## Cu₃Ti₂ (I4/mmm, tetragonal), biaxial ε∥ = +0.5%, (001) plane
DFT-HSE06 results
remark: doubtful: the k-mesh, or the interpolation on it, may be too coarse
magnetization M: 0.30 μ_B/atom

## nickel niobate (Cmmm, orthorhombic)
DFT-PBEsol results
remark: not the ground state
magnetization M: 0.22 μ_B/atom

## Hf₂CuCeN₄ (Cmcm, orthorhombic), biaxial ε∥ = +0.8%, (001) plane
DFT-PBEsol results
magnetization M: 0.05 μ_B/atom

## CrCuBaAs₂ (I4̄m2, tetragonal), 120° spin spiral
WC results
magnetization M: 0.00 μ_B/atom

## Co₅AlMo₂ (Amm2, orthorhombic)
HSE03 results
magnetization M: 1.08 μ_B/atom

## Zn₃Pt₂Ce (P6/mmm, hexagonal)
PBEsol+SOC results
magnetization M: 0.05 μ_B/atom

## SrPdFeAs2 (F222), +2.4% uniaxial strain along [001]
DFT (LDA) results
magnetization M: 0.00 μ_B/atom

## Cu₅PtCo (Cm, monoclinic), biaxial ε∥ = +2%, (001) plane
DFT-r2SCAN results
magnetization M: 0.28 μ_B/atom

## PdCo₃ (P6₃/mmc, hexagonal), magnetic ordering: ferromagnetic
MS2 results
magnetization M: 1.47 μ_B/atom

## FeRuBi₂O₆ (P4/mmm, tetragonal), under 5 GPa pressure
OFR2 results
magnetization M: 0.57 μ_B/atom

## OsSc₂LiO₆ (P2₁/c, monoclinic), biaxial ε∥ = +1%, (001) plane
DFT-PBEsol results
magnetization M: 0.30 μ_B/atom

## CdFe₄Ta (F4̄3m, cubic)
TPSS results
magnetization M: 1.10 μ_B/atom

## VSn2S2Se4 (C2/m)
rev-vdW-DF2 results
magnetization M: 0.08 μ_B/atom

## MnN (I4/mmm)
BEEF-vdW results
magnetization M: 0.00 μ_B/atom

## MnLa₂O₄ (Fmmm, orthorhombic)
DFT-r2SCAN results
magnetization M: 0.67 μ_B/atom

## Al₄CoFeO₈ (F4̄3m, cubic)
DFT-HSE06 results
remark: not the ground state
magnetization M: 0.50 μ_B/atom

## ordered CrTeBr₀.₅I₀.₅ (Pmm2, orthorhombic), collinear AFM, moments changing sign from one (010) plane to the next
DFT (LDA) results
magnetization M: 0.01 μ_B/atom

## Fe₆Si (R3̄m, rhombohedral), magnetic ordering: ferromagnetic
DFT (LDA) results
magnetization M: 1.78 μ_B/atom

## IrCd₂O₄ (P2/m, monoclinic), in the Mn₂IrO₄ lattice
DFT-HSE06 results
magnetization M: 0.14 μ_B/atom

## VNbMo₂Se₈ (Pmm2, orthorhombic)
DFT (LDA) results
magnetization M: 0.00 μ_B/atom

## Al₂Cu₆CoRu₃ (Cm, monoclinic)
DFT-HSE06 results
magnetization M: 0.36 μ_B/atom

## FeRh2S4 (P-1), -1% uniaxial strain along [001]
DFT-HSE06 results
magnetization M: 0.00 μ_B/atom

## Co₃Ir₃W₂ (P6̄m2, hexagonal), biaxial ε∥ = +0.75%, (112̄0) plane
DFT-PBEsol results
magnetization M: 0.18 μ_B/atom

## Fe₂Nb (Fd3̄m, cubic)
WC results
magnetization M: 0.94 μ_B/atom